Calculated properties

When a freestanding (001)-oriented HfO2 thin film 6 cation layers thick, cut from the ferroelectric orthorhombic Pca2_1 phase (polar axis c, 1×2 cell, with 2 × (OH⁻ added on the positive face and H⁺ added on the negative face), doped with 1 Be for Hf and 1 O vacancy per 52 Å² cell, dopants in the middle layers) is calculated with LDA on r2SCAN+rVV10 geometries (remark: not checked against measurements; the doped film is only metastable), the solution energy (taking up wurtzite BeO and giving off monoclinic HfO2) is 2.219 eV per Be.